First-principles data

We ran r²SCAN shifted to the HSE06 gap on Cs2SrV4O12 in P4/mmm and found that its refractive index at long wavelengths is 1.85, its electronic permittivity is 3.42, its refractive index at 589 nm is 1.90, its birefringence at long wavelengths is 0.117, its birefringence at 589 nm is 0.120 and its Abbe number is 24.
We ran r2SCAN on Cu4Co3Sc2 in Fmmm, orthorhombic and found that its formation energy is -0.22 eV/atom.